First-principles data

Compound & Space group & Functional & per-atom electron population of the occupied Sn(5p) states & Sn 5p-band center vs. E_F (occupied states) [eV] & per-atom electron population of the occupied O(2p) states & O 2p-band center vs. E_F (occupied states) [eV] \\
\hline
CrRhSnO₆ & P4₂nm, #102 & r2SCAN+U & 0.8 & -5.12 & 4.9 & -3.74 \\